DFT results

La2NiZnO6 (C2/m), neutral H interstitial defect, 40-atom host supercell | vdW-DF-C09 | net spin moment of the cell 0.999 μB | largest spin moment on one atom 0.552 μB